Calculations on Ir2ZnAl (I4/mmm) with BLYP yield a volume of 14.4 Å³ per atom.
Calculations on ordered KYSe1.5S0.5 (Cm) with PBEsol (remark: doubtful: it relaxed to a cell whose proportions differ from the given one's by over 8%) yield a volume of 27.8 Å³ per atom.
Calculations on Mo2SnS6 (P-3m1) with LDA (remark: doubtful: it includes the strain energy of another functional's geometry) yield a formation energy of -0.61 eV per atom.
Calculations on ordered Ca4NPTe0.5Se0.5 (Amm2) with r2SCAN (remark: without LO-TO splitting) yield a highest zone-center phonon of 517 cm⁻¹.